DFT results

CrPCl (space group P3m1) / rev-vdW-DF2 / net magnetization: 0.67 μ_B/atom
NbMoN2 (space group P-3m1) / PET-OMat-S (machine-learned potential) (remark: without LO-TO splitting) / highest Γ-point phonon frequency: 506 cm^-1
Pt₂Cu₃Al₅ (space group P4/mmm) / PBE / V/N: 14.0 A^3/atom
ZrNb3Si4 (space group Pmm2) / r2SCAN (remark: doubtful: it includes the strain energy of another functional's geometry) / enthalpy of formation: -0.36 eV/atom